rev-vdW-DF2 predicts that the band of the wag of NH2 bonded to two Mo (mixed with the twist of NH2 bonded to two Mo; the lower in wavenumber of 2 such; one mode per cell) at the reacting site after the step N2H4 → NH2* + NH2* (N2H4 dissociates at its N-N bond) on Mo(110) with no preadsorbed species (simulation cell of 1.1 nm²) (remark: such values missed their lab check in r2SCAN+rVV10; the product may have lower forms) has a harmonic frequency ω of 668 cm^-1.
HSE06 on r2SCAN geometries predicts that an O atom (bonded to 3 In and 1 Ga at 1.88 to 2.29 Å) in non-crystalline In-Ga oxide of metal composition In:Ga = 3:1 (pristine, quenched model 5) (remark: such values missed their lab check; a learned potential made the glass) has a ¹⁷O QCC (C_Q) of 1.82 MHz.
PBEsol ΔSCF on HSE06 geometries predicts that a Si atom (bonded to 1 O at 1.64 Å, 1 Cl at 2.04 Å and 2 Si at 2.36 to 2.37 Å; bonded to the added Cl; 0.5 Å into the Si from the Si/SiO2 interface at the channel's lower face) at a Si dangling bond (backed by two Si and one O) with added Cl (charge 0; 0.4 Å into the amorphous SiO2 from the Si/SiO2 interface at the channel's lower face) in a stack of La-doped HfO2/SiO2 dielectric stack on the (001) surface of silicon (remark: atoms' shifts narrowly missed their lab check; one small model of the interface; the frozen core made Si's shifts 12% too large in test molecules) has a change in the same atom's Si 2p binding energy on introducing the defect of 0.58 eV, a contribution of initial-state effects to the silicon 2p XPS shift compared with the same atom without the defect of 0.61 eV and a ΔE_B^final(Si 2p), screening term only, vs. the same atom without the defect of -0.03 eV.
DFT (r2SCAN) gives a complex of a H interstitial and Zr replacing Al (H_i–Zr_Al) in aluminium nitride (charge -1, Cs symmetry, local vibrational mode: the 2nd highest of 3) a kinetic energy distribution (KED) fraction for the H atom in the defect of 0.97 and a polar angle θ of the displacement relative to c (defect H) of 90 degrees.